First-principles data

Within r2SCAN, Ti<sub>3</sub>MoIr<sub>2</sub> intermetallic (Cmmm) is found to have a lowest zone-center optical phonon frequency (negative if imaginary) of 111.0 cm-1.